Simulation summary

IrCuAl2 intermetallic (space group Cmme); r2SCAN; product of resistivity and electron mean free path along the least favourable axis 128 ×10⁻¹⁶ Ω m²
gaudefroyite (Ca4Mn3O3(BO3)3(CO3)); r²SCAN+U; O 2p orbital occupancy per atom 5.1; barycentre of the filled part of the O 2p band referenced to the valence band edge E_v -4.10 eV